Calculated properties

[r²SCAN+rVV10] monoclinic Li3LuBr6 (C2): E_form = -1.9 eV atom⁻¹
[DFT-r2SCAN] Y3O3SCl (R-3m): mass density = 4.47 g/cm³, energy above the convex hull of competing phases = 0 meV per atom, E_coh = 6.63 eV atom⁻¹